{"formula": "TiGe₂F₆", "sg": "No. 12", "xc": "r2SCAN+D4", "magnetic moment [Bohr magnetons per atom]": 0.0}
{"formula": "lutetium mercury sulfide (Lu₂HgS₄)", "sg": "No. 227", "case": "temperature: 300", "xc": "Boltzmann equation in PET-MAD, on a structure that the potential relaxed and DFT didn't", "κ_C/(κ_P + κ_C) at 300 K (phonon BTE, ML potential) [%]": 11, "proportion of heat-carrying phonon scattering due to 4-phonon interactions at 300 K (Peierls-Boltzmann equation, machine-learning force field) [%]": 12, "κ-weighted median phonon MFP (MLIP, BTE, 300 K) [nm]": 14.8}
{"formula": "Cd₃Sb₂S₄Br₄", "sg": "No. 12", "xc": "r2SCAN+D4", "volume per atom [Å³/atom]": 27}
{"formula": "Y3InO", "sg": "Pm-3m", "xc": "linear response in PBEsol", "electron-phonon coupling strength": 0.33}